a-InGaZnO$_4$ cooled at a rate of 270 × 10¹² K/s, hydroxyl's H at interstitial H (charge -1; with two electrons trapped on metals)
functional: HSE06 on r2SCAN geometries
remark: such values missed their lab check, which had only other elements; a learned potential made the glass; some sites may ionize in a larger cell; some sites aren't minima in HSE06; most sites include a lasting rearrangement of the glass; most sites are probably less stable than at charge +1
site-averaged ²H NMR quadrupolar coupling magnitude C_Q (34 sites): 0.246 MHz
lower end of the range of ²H C_Q magnitudes at 34 sites: 0.105 MHz
²H nuclear quadrupole coupling constant C_Q (absolute value, maximum over 34 sites): 0.319 MHz
1σ width of the distribution of ²H quadrupolar coupling (C_Q) magnitudes over 34 sites: 0.053 MHz

In-Ga-Zn oxide (amorphous, 4:2:3 metal atomic ratio), H on metal at an O vacancy holding two H (charge 0)
functional: r²SCAN
remark: such values missed their lab check, which had only other elements; a learned potential made the glass
site-averaged ²H NMR quadrupolar coupling magnitude C_Q (12 sites): 0.060 MHz
lower end of the range of ²H C_Q magnitudes at 12 sites: 0.033 MHz
²H nuclear quadrupole coupling constant C_Q (absolute value, maximum over 12 sites): 0.093 MHz
1σ width of the distribution of ²H quadrupolar coupling (C_Q) magnitudes over 12 sites: 0.019 MHz